InGaZnO₄ in a low-density amorphous state at 5.24 g/cm³, metal atom (of those within 4 Å) whose 1s level changes most at interstitial H (charge +1) by LAK on r²SCAN geometries (remark: such values missed their lab check, which had only other elements; a learned potential made the glass; most sites include a lasting rearrangement of the glass) => unsigned ¹¹⁵In QCC (C_Q), avg. of 7 In sites 243 MHz, minimum magnitude of the ¹¹⁵In quadrupolar coupling constant C_Q over 7 In sites 146 MHz, ¹¹⁵In nuclear quadrupole coupling constant C_Q (absolute value, maximum over 7 indium sites) 351 MHz, 1σ spread in the magnitude of C_Q(¹¹⁵In) across 7 In sites 60 MHz